Computed values

Task: estimate the optB88-vdW result for a Bi dopant on a Ge site (Bi_Ge) in rutile GeO₂ in P4₂/mnm (1 in 8) (remark: doubtful: it includes the strain energy of another functional's geometry).
Answer: energy of substitution 4.0 eV

Q: What does DFT-PBE give for rock-salt GaP in Fm-3m (remark: doubtful)?
A: The average DOS within approximately ±0.4 eV of the Fermi level is 0.488 states/eV per atom.

Task: estimate the MEAM (force field) result for the (001) facet of PtNi₃ in C2/c (7.3 Å film).
Answer: γ_surf 1.9 J m⁻²

Task: estimate the DFT-PBEsol result for the (110) facet of YNbPd in I4mm (9.1 Å film).
Answer: average DOS within approximately ±0.2 eV of the Fermi level 1.071 states/eV per atom

Task: estimate the HSE06@PBE result for Ga₃As₂Sb in Imm2.
Answer: computed minimum direct band gap 0.798 eV

Q: What does DFT-PBEsol give for the (010) facet of TaNbAsP in Imm2 (3.4 Å film)?
A: The CBM depth below vacuum is 4.8 eV.

Task: estimate the DFT-r2SCAN result for neutral interstitial N (Nᵢ) in AlB2-type TiB₂ in P6/mmm (24-atom cell).
Answer: max. displacement of host atoms 0.139 Å

Q: What does DFT-PBE give for Hf₃Nb₅C₅N₃ in Amm2?
A: The average DOS within approximately ±0.4 eV of the Fermi level is 0.320 states/eV per atom.